Computed values

With HSE06 on r2SCAN geometries, we obtain for an O atom (bonded to 2 Ga and 2 Zn; 3.09 Å from the defect) at interstitial H (charge -1; as H on metal; nearest metals Zn at 1.7 Å, Zn at 1.7 Å, Ga at 2.6 Å, Ga at 3.0 Å and Zn at 3.6 Å) in amorphous In-Ga-Zn oxide (In:Ga:Zn = 1:3:2) (remark: such values missed their lab check; a learned potential made the glass; usually not the lowest form at this charge; the sign means little, as η is near 1) a ¹⁷O quadrupolar coupling constant C_Q of -3.35 MHz.
With r2SCAN+rVV10, we obtain for an O vacancy near the SiO2/Si(001) interface (model 3) (0.9 Å into the Si from interface 1, total charge 0, reaction: Si-Si + H2O → Si-OH + H-Si) (remark: one path at one site in one model; the bonds that change differ from those named; not checked against measurements) a barrier height for the reverse reaction of 1.42 eV.
With PBEsol (partly with r2SCAN force constants) + T-matrix and Boltzmann transport, we obtain for a silicon-for-zinc substitution in zinc telluride (1×10²⁰ cm⁻³ neutral defects, silicon relaxed off-site into a vacancy–interstitial-like configuration) (remark: the same calculation in r2SCAN missed its lab check) a lattice thermal conductivity at 300 K with defect scattering from the mass difference only of 20.6 W/m-K and a lattice thermal conductivity κL at 300 K including only the force-constant perturbation of the defect of 10.3 W/m-K.
With HSE06 on r2SCAN geometries, we obtain for an O atom (bonded to 1 In and 3 Ga at 1.84 to 2.25 Å) in amorphous In-Ga-O with In:Ga = 1:5 (quenched sample no. 4, free of defects) (remark: such values missed their lab check; a learned potential made the glass) a ¹⁷O quadrupolar coupling constant C_Q of 2.19 MHz.
Calculations on those unreacted O-H bonds that were held in place (16 per cell) around the step O-H* + Hf(OMe)4 → O-Hf(OMe)3* + MeOH on hydroxylated α-Al2O3(0001) slab bearing 15.3 bridging OH per square nanometer of surface (A_cell = 1.4 nm²) with finite-field PBEsol (remark: not checked against measurements; the product may have lower forms; each bond is taken as a local mode) yield a total IR intensity of their stretching modes after the reaction step (electric field normal to the surface) of 95 km/mol.
Calculations on an O atom (bonded to 1 C at 1.52 Å and 2 Si at 1.83 to 1.91 Å; 4.5 Å from the defect's centre; 1.0 Å into the amorphous SiO2 from the interface) at an O vacancy (charge +2; 0.3 Å into the amorphous SiO2 from the interface) in a stack of SiO2/4H-SiC(1-100) with r2SCAN ΔSCF on HSE06 geometries (remark: atoms' shifts narrowly missed their lab check; one small model of the interface) yield a ΔEB(O 1s) referenced to the average line position inside the a-SiO2 layer without the defect of 2.22 eV.
With harmonic transition-state theory on RPBE//rev-vdW-DF2, we obtain for the reaction Ru(acac)3* → Ru(CH3C(O)CC(CH3)O)(acac)2* + H* on Al-terminated RuAl(100) precovered with 11.2 H per nm² (1.61 nm² cell, acac: acetylacetonate) (remark: the barrier may be far too high, as the path may not begin at the reactant's lowest pose; any barrier to entering the layer is left out; may be too fast, as any rise to the separated fragments isn't counted) a log10 of the unblocked reaction probability per gas-surface encounter at 300 °C (no blocking by the layer) of -22.9.
Calculations on the third intermediate in the aqueous cleavage of the Si-Si bond of SiF3-SiH(SiH3)2 (a cluster model of silicon) by OH⁻ (3 further explicit waters, etchant at 1 mol/L, associative path; at this point: with the bond broken and a new group on the center) with ωB97M-V/SMD//B3LYP-D4 yield an IAO charge on the central Si atom of 2.06 e, an IAO-derived partial atomic charge on the Si being displaced of -0.40 e and a Wiberg bond order of the new Si–O bond of 1.01.